According to LDA, the (11-20) surface plane of Cs2Rb2HgBi2 in R-3m (12.7 Å film) has an electron affinity (EA) of 2.56 eV.
At the HSE06 level, the (110) surface plane of Sr2AuSb in Fm-3m (8.2 Å film) shows an electron affinity (EA) of 2.94 eV.
According to HSE03, the (100) surface plane of MgZnS2 in Pmn2_1 (11.7 Å film) has an electron affinity (EA) of 2.99 eV.
At the LDA level, the (11-20) surface plane of CaAg2Se2 in P-3m1 (4.3 Å film) shows an electron affinity (EA) of 3.99 eV.
At the HISS level, the (001) surface plane of CrAsTe in P2_13 (9.4 Å film) shows an electron affinity (EA) of 4.70 eV.
According to GGA-PBEsol, the (001) surface plane of Pb2SO4F2 in C2/c (12.3 Å film) has an electron affinity (EA) of 1.98 eV.
According to HISS, the (11-20) surface plane of GaAl3As3Sb in P3m1 (4.1 Å film) has an electron affinity (EA) of 3.53 eV.
According to HISS, the (110) surface plane of Rb3CrH6 in Fm-3m (9.3 Å film) has an electron affinity (EA) of 1.61 eV.